{"compound": "K2Th(BO3)2", "space_group": "R-3m", "method": "DFT-r2SCAN", "K 3p electron count per atom (filled states)": 6.0, "occupied K 3p band centre relative to the VBM [eV]": -12.16, "Th 6d electron count per atom (filled states)": 1.4, "occupied Th 6d band centre relative to the VBM [eV]": -3.46, "Th 5f electron count per atom (filled states)": 0.7, "occupied Th 5f band centre relative to the VBM [eV]": -2.30}
{"compound": "PdAu7", "space_group": "Fm-3m", "method": "DFT-r2SCAN", "interband ε2 at 3 eV": 7.2, "interband ε2 at 5 eV": 4.9}
{"compound": "MgAg4", "space_group": "I4/m", "method": "DFT-r2SCAN", "stiffness coefficient c11 [GPa]": 124, "stiffness coefficient c12 [GPa]": 69.9, "stiffness coefficient c13 [GPa]": 81.1, "stiffness coefficient c33 [GPa]": 111, "stiffness coefficient c44 [GPa]": 47.0, "stiffness coefficient c66 [GPa]": 35.2}
{"compound": "Sc4V2Al3C3", "space_group": "C2/c", "method": "DFT-r2SCAN", "average volume per atom [Å³ per atom]": 15}